Q: What does r2SCAN+rVV10 give for In7As5Te3 in Cm?
A: The bulk modulus is 44 GPa.

Q: What does r2SCAN give for Ba2SrVO4N in P21/c?
A: The mean atomic volume is 16.6 Å³ per atom.

Q: What does r2SCAN+rVV10 give for KVTe2 in C2/m?
A: The bulk modulus is 39 GPa.

Task: estimate the r2SCAN+rVV10 result for Sc3Zr2ZnSb3 in P63/mcm.
Answer: calculated density 6.60 g/cm3, signed distance to the hull of all other phases (positive above) 31 meV per atom, E_coh 4.71 eV atom⁻¹ and DOS at EF 0.74 per eV per atom

Q: What does r2SCAN give for FeB2 in Pnma?
A: The formation energy is -0.14 eV atom⁻¹.

Q: What does r2SCAN give for Cs3KLi2(PO4)2 in P21/m?
A: The elongation of the crystal's equilibrium form is 1.14, the particle flatness (Wulff model) is 2.35, the surface area fraction of the dominant form on the equilibrium crystal shape is 57 %, the average surface energy of the equilibrium crystal shape is 0.23 J/m^2, the 5 nm particle formation energy is -2.410 eV atom⁻¹ and the degree of sphericity of the equilibrium crystal habit is 0.75.

Q: What does r2SCAN give for the (10-11) surface of W3Te4 in R-3?
A: The adsorption energy of intact H2 (r²SCAN) is -0.54 eV.

Q: What does r2SCAN+rVV10 give for Rb5Gd2Sc3O10 in C2/m?
A: The mean atomic volume is 15.6 Å³ per atom.